Computed values

Mg3Rh3Sb in R-3m by r2SCAN meta-GGA → mean Bader effective charge Q$_B$ of Mg 1.57 e, mean Bader effective charge Q$_B$ of Rh -1.55 e, mean Bader effective charge Q$_B$ of Sb -0.06 e